First-principles data

[r2SCAN+SOC] MgAlON [Pca21]: valence-band spin splitting = 1 meV, magnitude of the conduction-band spin splitting = 0.00 meV
[r2SCAN+SOC] Na2SrP2S6·8H2O [C2/c, No. 15]: valence-band spin splitting = 0.00 meV, spin-splitting coefficient α_VB = 0.00 eV Å, magnitude of the conduction-band spin splitting = 0.00 meV, conduction-band spin-splitting coefficient α = 0.00 eV Å
[r2SCAN+SOC] KTlS3 [Cmc2_1, No. 36]: valence-band spin splitting = 13 meV, magnitude of the conduction-band spin splitting = 230 meV
[r2SCAN+SOC] Cs3K2AgBi2 [R-3m]: valence-band spin splitting = 0.00 meV, spin-splitting coefficient α_VB = 0.00 eV Å, magnitude of the conduction-band spin splitting = 0.00 meV, conduction-band spin-splitting coefficient α = 0.00 eV Å
[r2SCAN+SOC] huangite (CaAl6(SO4)4(OH)12): valence-band spin splitting = 0.00 meV, spin-splitting coefficient α_VB = 0.00 eV Å, magnitude of the conduction-band spin splitting = 0.00 meV, conduction-band spin-splitting coefficient α = 0.00 eV Å
[r2SCAN+SOC] AcHCl2 [P2_1/m, No. 11]: valence-band spin splitting = 0.00 meV, spin-splitting coefficient α_VB = 0.00 eV Å, magnitude of the conduction-band spin splitting = 0.00 meV, conduction-band spin-splitting coefficient α = 0.00 eV Å
[r2SCAN+SOC] Rb4P2S6 [P2_1/c, No. 14]: valence-band spin splitting = 0.00 meV, spin-splitting coefficient α_VB = 0.00 eV Å, magnitude of the conduction-band spin splitting = 0.00 meV, conduction-band spin-splitting coefficient α = 0.00 eV Å
[r2SCAN+SOC] Rb2NbOF5 [I4mm, No. 107]: valence-band spin splitting = 3 meV, magnitude of the conduction-band spin splitting = 0.00 meV
[r2SCAN+SOC] RbTl2SF [P2_1/m, No. 11]: valence-band spin splitting = 0.00 meV, spin-splitting coefficient α_VB = 0.00 eV Å, magnitude of the conduction-band spin splitting = 0.00 meV, conduction-band spin-splitting coefficient α = 0.00 eV Å
[r2SCAN+SOC] RbAg2CuSe2 [Pnnm, No. 58]: valence-band spin splitting = 0.00 meV, spin-splitting coefficient α_VB = 0.00 eV Å, magnitude of the conduction-band spin splitting = 0.00 meV, conduction-band spin-splitting coefficient α = 0.00 eV Å
[r2SCAN+SOC] C7H8O5 [C2/c]: valence-band spin splitting = 0.00 meV, spin-splitting coefficient α_VB = 0.00 eV Å, magnitude of the conduction-band spin splitting = 0.00 meV, conduction-band spin-splitting coefficient α = 0.00 eV Å
[r2SCAN+SOC] Rb2Hg3Se4 [Ibam]: valence-band spin splitting = 0.00 meV, spin-splitting coefficient α_VB = 0.00 eV Å, magnitude of the conduction-band spin splitting = 0.00 meV, conduction-band spin-splitting coefficient α = 0.00 eV Å